DFT results

Mg5PtZn4 (P4/mmm) by r2SCAN → number of electrons in occupied 5d states per Pt atom 9.5, occupied Pt 5d band center relative to the Fermi level -3.44 eV, number of electrons in occupied 3d states per Zn atom 10, occupied Zn 3d band center relative to the Fermi level -7.71 eV
MgNi2RhB (P4/mmm) by r2SCAN → V_zz at the Mg nucleus 0.78 ×10²¹ V/m², EFG asymmetry parameter η at the Mg site 0.00, Mg quadrupolar coupling magnitude 3.77 MHz, highest zero-field quadrupole resonance frequency of the Mg nuclei 1.13 MHz, V_zz at the Ni nucleus 2.59 ×10²¹ V/m², EFG asymmetry parameter η at the Ni site 0.49
Ca2LaNi4Al2 (C2/m) by r2SCAN → average QTAIM atomic volume of Ca 14.3 Å^3, average QTAIM atomic volume of La 23.6 Å^3, average QTAIM atomic volume of Ni 22.8 Å^3, average QTAIM atomic volume of Al 14.0 Å^3
BaVWO6 (C2) by r2SCAN+U shifted to the HSE06 gap → static refractive index n(0) 2.03, electronic part of the relative permittivity (ε_el) 4.14, n(589 nm) 2.10, Δn(λ → ∞) 0.197, birefringence at 589 nm 0.238, Abbe number 16
Cs2CdCrCl6 (I4/mmm) by r2SCAN+U+rVV10 → effective hole mass parallel to the ab plane 1.9 m_e, m_h* along c 1.1 m_e
Ba2NdSbO6 (R-3) by r2SCAN → average Ba Bader charge 1.58 e, average Nd Bader charge 2.18 e, average Sb Bader charge 3.04 e, average O Bader charge -1.40 e
Eu2BiH (P4/nmm) by r2SCAN+rVV10 → net spin moment 3.50 μB per atom
Rb3Mn2Cl4F3 (Imm2) by r2SCAN+U → computed band gap E_g 4.67 eV